Simulation summary

Task: estimate the DD-r²SCAN result for Pt$_{Al}$ in corundum (Al$_{2}$O$_{3}$) (spin state with total moment 1 μB for defect charge -4 and 0 μB for defect charge -5) (remark: it has rearranged away from the named sites; one charge is never the lowest (negative U); the same atoms are lower as another defect; an unsure charge correction; such values missed their lab check).
Answer: vertical photoionization energy (electron release from charge -5) 4.37 eV and vertical emission energy if radiative (hole capture at charge -5) 5.78 eV

Task: estimate the DD-r²SCAN result for Sb on Si's site next to interstitial F in diamond cubic Si in Fd-3m (net spin 0 μB at charge +2 and 1 μB at charge +1) (remark: one charge is never the lowest (negative U); the pair isn't bound at some charges; such values missed their lab check).
Answer: vertical photoionization energy (electron release from charge +1) 0.65 eV and vertical emission energy if radiative (hole capture at charge +1) 0.50 eV